PtPd3Ni2Si3 (space group Amm2) by DFT-PBE => density of states N(E) averaged over approximately E_F ± 0.2 eV 0.212 states/eV per atom
(111) L12 Pt3Fe surface (space group Pm-3m), 6.7 Å slab by vdW-DF-cx (remark: not the ground state) => density of states N(E) averaged over approximately E_F ± 0.2 eV 1.028 states/eV per atom, spin polarization near the Fermi level -31.24 %, largest local spin magnetic moment μ_spin 3.239 Bohr magnetons
VMoN2 (space group P-3m1) by r²SCAN+rVV10 => density of states N(E) averaged over approximately E_F ± 0.2 eV 0.478 states/eV per atom, average Fermi velocity 4.925 10⁵ m/s
B2 MgAg (space group Pm-3m), (110) surface, 9.3 Å film by DFT-PBEsol => density of states N(E) averaged over approximately E_F ± 0.2 eV 0.319 states/eV per atom
(11-20) CoCu surface (space group P-6m2), 8.6 Å slab by DFT-PBE => density of states N(E) averaged over approximately E_F ± 0.2 eV 0.999 states/eV per atom, largest local spin magnetic moment μ_spin 1.794 Bohr magnetons
zinc-blende gallium bismuthide (space group F-43m) by DFT-PBEsol => density of states N(E) averaged over approximately E_F ± 0.2 eV 0.108 states/eV per atom
KHg2, slab model of the (110) surface, ~11 Å thick by vdW-DF-cx (remark: doubtful) => density of states N(E) averaged over approximately E_F ± 0.2 eV 0.455 states/eV per atom
(001) palladium surface (space group Fd-3m), 6.6 Å slab by DFT (r2SCAN) => density of states N(E) averaged over approximately E_F ± 0.2 eV 1.501 states/eV per atom